With r²SCAN, we obtain for an In atom (neighbours O at 2.05, 2.09, 2.13, 2.16 and 2.27 Å; nearest metal Ga at 2.88 Å; 3.35 Å from the defect) at an O vacancy holding two H (charge +1; as two H on metals; the missing O was bonded to 2 Ga and 2 Zn; nearest metals Ga at 1.8 Å, Zn at 2.1 Å, Ga at 2.7 Å, Zn at 3.0 Å and Zn at 3.6 Å) in amorphous InGaZnO4 with a low mass density of 5.24 g cm⁻³ (remark: a learned potential made the glass; the structure isn't a minimum in HSE06; this form is never the stable one in HSE06) a local s spin magnetization inside the PAW sphere of -0.001 electrons, a p-electron spin moment of the atom within its PAW sphere of -0.002 electrons and a d spin density integrated over the atom's PAW sphere of 0.000 electrons.